First-principles data

formula	space group	case	theory	remark	result
PbSrO2	Pmc2_1	-	DFT (LDA)	-	highest Γ-point phonon frequency of the simulation cell 289.1 cm^-1
Ru6WNbSi4	I4/mmm	6 GPa	DFT (r2SCAN)	without LO-TO splitting	top zone-centre optical mode 439 cm^-1
CaTlInBrCl3	Cm	-	hybrid DFT (HSE06)	doubtful: it includes the strain energy of another functional's geometry	ΔE_mix vs. Cm CaTlInBr4 and Cm CaTlInCl4 4.124 meV/atom
ordered CdGe0.5Si0.5As2	I-4	6 GPa	DFT (LDA)	-	lowest zone-center optical phonon frequency (negative if imaginary) 29.89 cm^-1
wolframite-type MoMgO4	-	(001) biaxial strain, ε = -2.4%	DFT (PBEsol)	-	strain-induced change in total energy 9.927 meV/atom; ⟨σ_∥⟩ (tension positive) -6.328 GPa
CuZnYSi2	I-4m2	-	hybrid DFT (HSE06)	-	bulk modulus K 103 GPa
PdMnFe6B4	Amm2	-	PET-OMat-S (machine-learned potential)	-	volume 9.5 Å³ per atom
SnSe2O6	P2_1/c	(100) biaxial strain, ε = +1.2%	DFT (PBEsol)	-	calculated minimum direct energy gap 3.541 eV
Sc2TiInO	P4/mmm	-	hybrid DFT (HSE06)	-	net magnetization 0.34 μ_B/atom
GaAu2TiLa	I-4m2	-	DFT (PBEsol)	-	lowest zone-center optical phonon frequency (negative if imaginary) 71.37 cm^-1; phonon-limited basal-plane resistivity at room temperature 71.89 micro-ohm cm; phonon-limited resistivity along the c axis at room temperature 133.1 micro-ohm cm; total EPC strength λ 0.483; electron mean free path λ (300 K) 2.675 nm
InZnTiZr	P4mm	-	DFT (PBEsol)	-	volume 18.1 Å³ per atom
TiTaAlN	P-6m2	-	hybrid DFT (HSE06)	-	volume 13.3 Å³ per atom
Pt8Ta	I4/mmm	-1.6% [100] uniaxial strain	EAM (force field)	-	lowest zone-center optical phonon frequency (negative if imaginary) 74.77 cm^-1
ordered Ta0.75Nb0.25CoGe	P-43m	-	DFT (r2SCAN)	-	electron effective mass m* 1.55 m_e
ordered Mg0.5Hg0.5S0.5Se0.25Te0.25	Cm	-	DFT (LDA)	doubtful: it includes the strain energy of another functional's geometry	enthalpy of formation -0.70 eV per atom
AlInMg3S6	R3m	-	rVV10	-	single-crystal elastic constant C13 40.43 GPa; single-crystal elastic constant C33 99.71 GPa; single-crystal elastic constant C44 12.81 GPa; Poisson's ratio ν_H in the Hill approximation 0.373
ScTiAl6	P4/mmm	-	AM05	-	enthalpy of formation -0.43 eV per atom
ordered HgSe0.75Te0.25	R3m	-	PET-OMat-S (machine-learned potential)	-	enthalpy of formation -0.18 eV per atom
antiperovskite Mg3NBi	-	-	vdW-DF-cx	-	hole effective mass m_h* harmonically averaged over directions 0.130 m_e
ordered Ge0.25Si0.75	R3m	(0001) biaxial strain, ε = +1.6%	DFT (r2SCAN)	-	lattice parameter along the a axis 3.945 Å; lattice parameter c 18.91 Å; mass per unit volume 3.067 g/cc; mean NN distance 2.377 Å; minimum first-shell distance around Si 2.353 Å; largest Si–ligand distance in the first coordination shell 2.413 Å
Al2ZnGeN4	Pm	with the lattice vectors of ZnAl2SnN4	GW (G0W0 from r2SCAN)	-	calculated E_g 2.80 eV
PbCaC4N4S4	C2	-	DFT (r2SCAN)	-	enthalpy of formation -0.28 eV per atom
Ga5AgS4Se4	P-42m	-	DFT (PBEsol)	-	single-crystal elastic constant C33 49.92 GPa; single-crystal elastic constant C44 20.23 GPa; highest Γ-point phonon frequency of the simulation cell 349.0 cm^-1; Poisson's ratio ν_H in the Hill approximation 0.289; speed of sound (longitudinal, polycrystalline) 3.785 km s⁻¹; transverse wave speed c_T in a polycrystalline solid 2.061 km s⁻¹
SnNi2Sb	P-6m2	-	hybrid DFT (HSE06)	-	volume 16.8 Å³ per atom